Formula  Space group  Case  Theory  Theoretical smallest direct gap [eV]
ZrHf<sub>2</sub>S<sub>6</sub>  P-3m1, trigonal  +1.5% uniaxial strain along [1-100]  GW (G0W0@PBEsol)  2.328
Ga3Al2P5  Imm2  -  rSCAN  2.009
ordered MgS<sub>0.5</sub>Te<sub>0.5</sub>  P3m1, trigonal  +2% biaxial strain in the (0001) plane  HSEsol  2.499
ordered In<sub>0.6</sub>Ga<sub>0.2</sub>Al<sub>0.2</sub>Sb  Cm, monoclinic  -  LAK  0.383